Computed values

transition-state theory on rev-vdW-DF2//r²SCAN+rVV10 gives the reaction AlEt3 → AlEt2* + Et* (AlEt3 = triethylaluminium) on Ru(0001) (clean surface) (1.01 nm² slab cell, gas phase at 10 Pa) (remark: this method missed its lab check on sticking probabilities; an upper limit; no saddle was found; other bonds change too) a log10 of the net rate per site in s⁻¹, ignoring competing reactions (150 °C) of 4.4, a log10 of the net rate per site in s⁻¹, ignoring competing reactions (250 °C) of 4.3, a log10 of the net rate per site in s⁻¹, ignoring competing reactions (350 °C) of 4.3 and a log10 of the net rate per site in s⁻¹, ignoring competing reactions (450 °C) of 4.0. DFT-PBEsol predicts that migration of the Cl_{O}–V_{O} pair in tetragonal HfSiO4 (space group No. 141) (path: the lowest for long-range travel, charge +3) (remark: not checked against measurements) has a migration barrier of 3.07 eV. rev-vdW-DF2 gives RuH(PF3) adsorbate on Ru/Si-terminated RuSi(110) in the CsCl structure a net Bader charge on the adsorbate of -0.84 e, a work function change on adsorption (one adsorbate per 0.97 nm²) of 0.26 eV and a highest harmonic wavenumber of the adsorbate of 1457 cm-1. HSE06 + Boltzmann transport with a constant mean free path predicts that kingstonite (Rh3S4) (r2SCAN-relaxed structure, c < a < b) (remark: the same calculation in r2SCAN missed its lab check; the mean Hall coefficient's sign depends on the scattering that is assumed) has an ordinary weak-field Hall coefficient at 295 K (negative if electron-like) (averaged over directions) of 3.03 ×10⁻¹⁰ m³/C.